Task: estimate the transition-state theory on rev-vdW-DF2//r2SCAN+rVV10 result for the reaction O-H* + APTES → O-Si(OEt)2(C3H8N)* + EtOH (APTES = (3-aminopropyl)triethoxysilane) on methylated amorphous SiO2 (a model of SiOCH), with 2.8 Si-CH3 and 1.4 OH per nm² (1.45 nm² cell, gas at 10 Pa) (remark: this method missed its lab check on sticking probabilities; one patch of a glass that a learned potential made; the slab may have a lower form).
Answer: Arrhenius activation energy of the reaction from the adsorbed state at 250 °C 1.07 eV, log10(k/s⁻¹) from the adsorbed state at 250 °C 0.8, log10 of the back-reaction rate constant in s⁻¹ at 250 °C 4.0 and log10 of the reaction probability at 250 °C -9.0

Q: What does transition-state theory on rev-vdW-DF2//r2SCAN+rVV10 give for the reaction [C5H7O2]* + Hf(OtBu)4 → OtBu* + [C5H7O2]Hf(OtBu)3 (Hf(OtBu)4 = tetrakis(tert-butoxo)hafnium) at a full inhibitor layer of acetylacetone (enol) (bound by Hacac + NH2* → C5H7O2* + NH3; 3.4 per nm²) on amorphous Si3N4 with 4.3 NH2 and 4.3 NH per nm² (1.16 nm² cell, gas at 10 Pa) (remark: not checked against measurements; crowded by its periodic images; from a constrained structure, not a true saddle; its edge-sharing tetrahedra may be unusually reactive; one patch of a glass that a learned potential made; the slab has a lower form; with estimated vibrations)?
A: The Arrhenius activation energy of the reaction from the adsorbed state at 250 °C is 7.28 eV and the log10(k/s⁻¹) from the adsorbed state at 250 °C is -60.1.

Task: estimate the transition-state theory on optB88-vdW//r2SCAN+rVV10 result for the reaction HfCl4 → HfCl3* + Cl* at a full inhibitor layer of butanethiol (bound by BuSH → C4H9S* + ½ H2; 5.7 per nm²), less one molecule per cell, on bare Ru(0001) surface (1.57 nm² cell, gas at 10 Pa) (remark: not checked against measurements; from a constrained structure, not a true saddle; the top may be a constrained point on the way into the layer; with estimated vibrations).
Answer: Arrhenius activation energy of the reaction from the adsorbed state at 250 °C 0.68 eV, log10(k/s⁻¹) from the adsorbed state at 250 °C 5.5, log10 of the back-reaction rate constant in s⁻¹ at 250 °C 3.6 and log10 of the one-way (forward) rate per site in s⁻¹ at 250 °C, with no reverse reaction -2.4

Task: estimate the transition-state theory on rev-vdW-DF2//r2SCAN+rVV10 result for the reaction Mo(NMe2)4 → Mo(NMe2)3* + NMe2* (Mo(NMe2)4 = tetrakis(dimethylamido)molybdenum) at a full inhibitor layer of aniline (bound by aniline → C6H6N* + ½ H2; 2.0 per nm²), less one molecule per cell, on bare W(110) surface (1.48 nm² cell, gas at 10 Pa) (remark: not checked against measurements; with estimated vibrations).
Answer: Arrhenius activation energy of the reaction from the adsorbed state at 250 °C 0.11 eV, log10(k/s⁻¹) from the adsorbed state at 250 °C 12.0, log10 of the back-reaction rate constant in s⁻¹ at 250 °C 5.4 and log10 of the reaction probability at 250 °C 0.0

Task: estimate the transition-state theory on optB88-vdW//r2SCAN+rVV10 result for the reaction [C4H9O3P]H* + MoO2Cl2 → [C4H9O3P]MoOCl2(OH)* at a full inhibitor layer of butylphosphonic acid (bound by BuPO3H2 → PC4H10O3* + ½ H2; 5.6 per nm²) on TiN (100), bare (1.78 nm² cell, gas at 10 Pa) (remark: not checked against measurements; a higher saddle may lie on the way; with estimated vibrations).
Answer: Arrhenius activation energy of the reaction from the adsorbed state at 400 °C 2.64 eV, log10(k/s⁻¹) from the adsorbed state at 400 °C -9.3 and log10 of the one-way (forward) rate per site in s⁻¹ at 400 °C, with no reverse reaction -18.5

Q: What does transition-state theory on r2SCAN+rVV10 give for the reaction SiH2I2 → SiHI2* + H* at a full inhibitor layer of butanethiol (bound by BuSH → C4H9S* + ½ H2; 6.1 per nm²) on bare Cu(111) surface (1.48 nm² cell, gas at 10 Pa) (remark: not checked against measurements; a higher saddle may lie on the way; an unconfirmed saddle; other bonds change too; the inhibitors move aside, over an unknown barrier; with estimated vibrations)?
A: The Arrhenius activation energy of the reaction from the adsorbed state at 400 °C is 2.26 eV, the log10 of the frequency factor for reaction of the adsorbed molecule in s⁻¹ at 400 °C is 14.2, the log10(k/s⁻¹) from the adsorbed state at 400 °C is -2.7, the log10 of the back-reaction rate constant in s⁻¹ at 400 °C is 10.2 and the log10 of the reaction probability at 400 °C is -18.6.

Task: estimate the transition-state theory on optB88-vdW//r2SCAN+rVV10 result for the reaction O-H* + WF6 → O-WF5* + HF on non-crystalline HfO₂ with 6.7 surface OH groups per square nanometer (1.19 nm² cell, gas at 10 Pa) (remark: r2SCAN+rVV10 missed its lab check on sticking probabilities; a higher saddle may lie on the way; a lower path may exist; includes a rearrangement of the surface; one patch of a glass that a learned potential made).
Answer: Arrhenius activation energy of the reaction from the adsorbed state at 250 °C 0.99 eV and log10(k/s⁻¹) from the adsorbed state at 250 °C 3.3

Task: estimate the transition-state theory on ωB97M-V//r2SCAN+rVV10 result for the reaction [C4H9O3P]H* + HfCl4 → [C4H9O3P]HfCl3* + HCl at a full inhibitor layer of butylphosphonic acid (bound by BuPO3H2 + OH* → PC4H10O3* + H2O; 5.4 per nm²) on amorphous Al2O3 with 7.2 OH per nm² (1.11 nm² cell, gas at 10 Pa) (remark: not checked against measurements; from a constrained structure, not a true saddle; one patch of a glass that a learned potential made; the reference layer relaxed to a lower form; the slab has a lower form; the top may be a constrained point on the way into the layer; with estimated vibrations).
Answer: Arrhenius activation energy of the reaction from the adsorbed state at 250 °C 0.75 eV, log10(k/s⁻¹) from the adsorbed state at 250 °C 5.3 and log10 of the reaction probability at 250 °C -7.7